Calculated properties

Q: What does DFT-HSE06 give for rhombohedral Pd3Se2 [R32]?
A: The theoretical bandgap energy is 0.00 eV.

Task: estimate the DD-r2SCANH result for trigonal AlGaLu2O12W2 [P-3].
Answer: theoretical bandgap energy 5.88 eV

Q: What does WC give for cubic CoCuRhTa [F-43m]?
A: The theoretical bandgap energy is 0.00 eV.

Q: What does TASK give for rhombohedral InMn2O6Sb [R3] (on the lattice of Mg2InSbO6)?
A: The theoretical bandgap energy is 1.02 eV.